SG4 gives ordered In0.75Al0.25B2 [P6/mmm] a DOS near EF (about ±0.4 eV) of 0.267 states/eV per atom.
DFT (PBEsol) predicts that Mn3VNb2 [P63/mmc] (120° spin configuration) (remark: doubtful) has a DOS near EF (about ±0.4 eV) of 1.462 states/eV per atom and a maximum atom-resolved spin moment of 0.000 μ_B.